With WC, we obtain for hexagonal Ca3Au2AgIn3 (P-62m) (remark: doubtful) a density of states within about 0.2 eV of the Fermi level of 0.532 states/eV per atom. With HSE06+BSE, we obtain for H4NI (P4/nmm) a refractive index at 589 nm with excitons of 2.003. In the lab, H4NI (phase not stated) shows a refractive index of 1.7031 (at 589 nm, cubic). Calculations on a sodium substitutional on strontium (Na_Sr) (site 2 of 2) in orthorhombic Sr4RuGaO8 (Cmmm) (12.5% Na) with vdW-DF (remark: not the ground state) yield a theoretical widest gap near the Fermi level of 1.297 eV and a theoretical gap between filled and empty levels of 0.000 eV. With MACE-MPA-0 (machine-learned potential), we obtain for monoclinic Y3Cu2Zn4 (C2/m) a lowest optical phonon at the zone centre (negative if imaginary) of 30.76 cm⁻¹. Calculations on trigonal HfNbPtS6 (P3m1) with rev-vdW-DF2 yield a density of states within about 0.4 eV of the Fermi level of 0.257 states/eV per atom. Calculations on the (11-20) rhombohedral Cs4KH5 surface (R-3m) (4.3 Å film) with DFT (PBEsol) yield an electron affinity of 0.8 eV. With HISS, we obtain for the (010) orthorhombic La2YRhPd2Sn3 surface (Amm2) (6.5 Å film) a work function of 2.7 eV. Calculations on a rhodium substitutional on phosphorus (Rh_P) in orthorhombic silver tetrathiophosphate (Pmn21) (1 in 4) with r²SCAN+SOC yield a substitution energy of 1.6 eV.